First-principles data

[ωB97M-V//ωB97X-D3(BJ)] gas-phase ligand exchange between AlH(CH3)Cl and SiH4 to form AlH2Cl and SiH3CH3 (remark: not checked against measurements): ΔH_rxn at 298 K = 8.9 kJ mol⁻¹, ΔrG(100 °C, 1 bar) = 10.3 kJ mol⁻¹, ΔrG(200 °C, 1 bar) = 10.2 kJ mol⁻¹, ΔrG(300 °C, 1 bar) = 10.1 kJ mol⁻¹, ΔrG(400 °C, 1 bar) = 9.9 kJ mol⁻¹
[r²SCAN+rVV10] SiBr4/monoclinic ZrO2(-111) adsorption system, bare surface, coverage 0.75 × 10¹⁴ cm⁻², molecular state (remark: not checked against measurements; at best metastable, as a reacted form is lower in r2SCAN+rVV10): E_slab+ads − E_slab − E_ads,free = -0.89 eV
[r²SCAN+rVV10//rev-vdW-DF2] reaction TiCpCl3* → TiCl3* + (Cp)* on Si-terminated C54-TiSi2(111) precovered with 17.6 Ti per nm², lateral cell area: 1.36 nm² (remark: the same calculation in rev-vdW-DF2 missed its lab check on clean surfaces' barriers; may include the slab's own magnetism; DFT didn't follow the whole path): apparent activation energy relative to the gas-phase reactant = -3.96 eV
[r²SCAN+rVV10//rev-vdW-DF2] the reaction SiH2Br2* → SiHBr2* + H* on Sc/Si-terminated ScSi(010) (axes c < a < b) (remark: the same calculation in rev-vdW-DF2 missed its lab check; an adsorbate has partly split; it probably has a faster way to split; further bonds break past the saddle): energy barrier for the surface reaction from the adsorbed initial state = 0.67 eV
[DFT-PBEsol] Ni at the Rh(111)/TiN(001) coincidence interface, A = 1.00 nm² per solute, coincidence lattice of 16:11 surface meshes, azimuthal rotation 4.3°, TiN strained by 2.4% and -0.8% (remark: the same calculation in r2SCAN missed its lab check; an idealized interface, with no sites tried inside the TiN): Rice-Wang change in work of separation per solute atom, solute on the TiN fracture surface (negative if embrittling) = 2.17 eV
[DD-PBE0 on HSE06 geometries] cubic In2O3, Mo-Mg pair (Mo_In–Mg_In), charge +1, spin 1/2, on the In site with 6 O at a mean 2.18 Å and the In site with 6 O at a mean 2.19 Å, about C1 symmetry, nucleus: In with 6 O at 2.11 to 2.43 Å, 3.41 Å from the atom with the most spin (remark: the isotropic part lacks core polarization): A_iso(¹¹⁵In) = 36.6 MHz, anisotropic ¹¹⁵In hyperfine interaction constant b (A∥ = a + 2b) = 0.58 MHz
[DD-PBE0 on HSE06 geometries] alpha-Al2O3 [#167], La-C pair (La_Al–C_Al), charge -2, spin 1/2, about C1 symmetry, nucleus: O with 3 Al at 1.77 to 1.83 Å, 2.43 Å from the atom with the most spin: ¹⁷O isotropic hyperfine coupling constant = -50.5 MHz, ¹⁷O anisotropic hfi parameter (A∥ − a)/2 = -9.19 MHz, ¹⁷O NQCC = 3.59 MHz, Voronoi spin population of the atom = 0.056 electrons
[rev-vdW-DF2] a-SiO2 with 4.1 surface OH sites per nm², band of the Si-O stretch of O bonded to Hf and Si (mixed with the Si-O stretch of OH bonded to Si; the lower in wavenumber of 2 such; one mode per cell) at the reacting site before the step (O)2Hf(NEtMe)2* + H2O → (O)2Hf(NEtMe)(OH)* + HNEtMe (earlier: Hf(NEtMe)4 binds at O-H and loses NEtMe as HNEtMe, then the grafted group loses NEtMe as HNEtMe to another O-H), A_cell = 1.5 nm² (remark: one small patch, and a learned potential made the glass): d_avg of the bonds involved in the stretching mode = 1.611 Å
[rev-vdW-DF2] the reaction Ni(dmap)2* → Ni(dmap)* + dmap* on Al/Ni-terminated NiAl(110) precovered with 12.2 Al per nm², 1.64 nm² cell, dmap: 1-dimethylamino-2-propoxide (remark: this method missed its lab check on clean surfaces' barriers; the saddle is mainly another motion than the bond's breaking; DFT didn't follow the whole path; further bonds break past the saddle): energy barrier for the surface reaction from the adsorbed initial state = 0.12 eV, apparent activation energy relative to the gas-phase reactant = -2.19 eV
[PBEsol on HSE06 geometries] zinc-blende GaP [F-43m], O on P's site next to Si on Ga's site, charge -1, spin 1/2, about C1 symmetry, nucleus: Si with 1 O at 1.60 Å and 3 P at 2.26 to 2.36 Å, part of the defect, 3.74 Å from the atom with the most spin (remark: this charge is never the stable one): Voronoi spin population of the atom = 0.009 electrons
[B3LYP-D4/C-PCM] first transition state in the aqueous cleavage of the Si-Si bond of SiHF2-SiH3 (a cluster model of silicon) by water (helped by H3PO4), 3 further explicit waters, etchant at 1 mol/L, associative path; at this point: Si-O forms and H transfer: distance between the central Si and the leaving Si = 2.352 Å, imaginary frequency magnitude = 596 cm⁻¹, r(Si–O, forming) = 1.963 Å, entering group–reaction centre–leaving group angle = 90 deg
[HSE06 on r²SCAN geometries] a-In-Ga-O (cation ratio In:Ga = 1:2), O atom (bonded to 2 In and 1 Ga at 1.88 to 2.19 Å), quenched structure 7, no defects (remark: such values missed their lab check; a learned potential made the glass): ¹⁷O quadrupole coupling constant (C_Q) = 4.48 MHz
[rev-vdW-DF2//r²SCAN+rVV10] AlN(0001) covered with H, reaction B(C2H5)3(g) + H* → B(C2H5)2* + C2H6(g) (exchange with a surface group; the molecule's C atom bonds to the surface group's H atom, and the rest of the molecule stays on the surface) at a surface Al atom, H on three of every four top atoms, 1.00 nm² cell (remark: not checked against measurements): reactant adsorption energy (negative if bound) = -0.95 eV, overall reaction energy ΔE (isolated reactants → isolated products) = -0.46 eV, relative energy of the adsorbed product state before desorption (separated reactants = 0) = -0.63 eV, energy cost of releasing the product molecule from the surface into the gas phase = 0.17 eV
[DFT-r2SCAN] amorphous mixed oxide of indium, gallium and zinc in the atomic proportions 3:1:1, O atom (bonded to 1 In and 3 Zn at 1.93 to 2.15 Å), quenched structure 6, no defects (remark: such values missed their lab check; a learned potential made the glass): ¹⁷O quadrupole coupling constant (C_Q) = -1.52 MHz, quadrupolar asymmetry parameter ηQ = 0.47
[HSE06 on r²SCAN geometries] amorphous In-Ga-Zn oxide (In:Ga:Zn = 3:2:1), Zn atom (bonded to 4 O at 1.93 to 1.98 Å), defect-free, quenched sample 6 (remark: such values missed their lab check; a learned potential made the glass): ⁶⁷Zn C_Q = -14.0 MHz
[DFT-r2SCAN] monoclinic HfO2, Li-La pair (Li_i–La_Hf), lowest-energy configuration for each charge state (remark: the supercell may bias an open shell's anisotropy; not checked against measurements): lowest principal value of the defect elastic dipole, q = +2, Fermi energy at the valence-band maximum (expansion positive) = 12.4 eV, second-largest principal value of the elastic dipole tensor Pij at q = +2 with the Fermi level at the valence band edge (positive sign for expansion) = 19.0 eV, largest principal value of the elastic dipole tensor in charge state +2 with the Fermi level at the VBM (positive for lattice expansion) = 30.6 eV
[harmonic transition-state theory on RPBE//rev-vdW-DF2] reaction Rh(acac)(cod)* → Rh(cyclo[CH2CH2CHCHCH2CHCHCH])(acac)* + H* on Rh(211) precovered with 11.2 B per nm², 1.78 nm² cell, acac: acetylacetonate, cod: 1,5-cyclooctadiene (remark: the surface itself rearranges; the barrier may be far too high, as the path may not begin at the reactant's lowest pose; may be too fast, as any rise to the separated fragments isn't counted; the reactant is unbound in this method, so this means little): 200 °C forward rate constant, log10(k/s⁻¹) = -1.3, 300 °C forward rate constant, log10(k/s⁻¹) = 1.2, 400 °C forward rate constant, log10(k/s⁻¹) = 2.9
[DFT-r2SCAN] Ni2 Si1 [#62], diffusion of interstitial Ru, lattice parameters b < a < c (remark: not checked against measurements): diffusion barrier along [010] = 1.93 eV, transition-state solution energy of Ru, highest saddle, vs. elemental bulk Ru = 5.06 eV
[DFT-r2SCAN] amorphous In-Zn oxide (In:Zn = 5:1), O atom (bonded to 3 In and 1 Zn at 2.01 to 2.22 Å), defect-free, quenched sample 7 (remark: such values missed their lab check; a learned potential made the glass): ¹⁷O quadrupole coupling constant (C_Q) = -1.96 MHz, quadrupolar asymmetry parameter ηQ = 0.17
[r²SCAN+rVV10] polar o-phase (Pca21) ZrO2 (111) film with 6 layers of metal ions and vacuum on both sides, polar c axis, 1 OH⁻ and 1 H⁺ on the positive and negative faces respectively, doping 1 Sr_Zr and 1 O vacancy per 46 Å², dopants in the slab center (remark: not checked against measurements; the doped film is only metastable): solution energy relative to rock-salt SrO and monoclinic ZrO2 = 1.165 eV per Sr
[r²SCAN+rVV10] O-covered Au(111) at a coverage of 6.9 O atoms/nm², starting from the clean surface, reaction 1/2 O2(g) → O(surface), A = 0.87 nm² per surface cell (remark: this method missed its lab check; a rebuilt layer, which a real surface needn't reach): mean energy of reaction for building up this coverage from zero = -0.19 eV, incremental reaction energy, averaged from 4.6 per nm² up to this coverage = -0.30 eV
[transition-state theory on PBEsol with r²SCAN+rVV10's prefactor] isolated Co atom on 2×1-reconstructed Si(100) with each dimer atom capped by one Cl (remark: the same calculation in r2SCAN+rVV10 missed its lab check on barriers; it lies within the top layers, so is no ordinary adatom; the saddle lies beneath the surface; functionals disagree on its spin): k_hop per path along the easiest direction (T = 25 °C) = 8.2e-11 s⁻¹, k_hop per path along the easiest direction (T = 100 °C) = 3e-06 s⁻¹, k_hop per path along the easiest direction (T = 250 °C) = 0.49 s⁻¹, k_hop per path along the easiest direction (T = 400 °C) = 380 s⁻¹
[DFT-r2SCAN] 4H-SiC [#186], Ti-F pair (Ti_Si–F_C), lowest-energy configuration for each charge state (remark: its two charges lie on unlike sites or axes; not checked against measurements): charge-state transition level (1+/0) referenced to the VBM = 1.65 eV, pressure derivative of the (+1/0) level position above the valence-band maximum = 14 meV/GPa, rate of change with pressure of EC − ET for the (+1/0) level = -12 meV/GPa
[r²SCAN+rVV10] regular arsenic-arsenic bond near the interface of Al2O3 with the arsenic-terminated (001) face of GaAs, 1.5 Å into the GaAs from interface 2, the lower As-terminated (001) face of GaAs against Al2O3, total charge 0, reaction: among the atoms of As-As + H2, a step that breaks As-As, As-H, As-H, O-Al and Al-H and forms As-H, As-H and As-H (remark: one path at one site in one model; a more direct path may be much lower; more than one step, with one saddle converged; r2SCAN's zero-point terms may not suit the hybrids; not checked against measurements): transition-state energy relative to the isolated neutral site and gas-phase H2 = 0.94 eV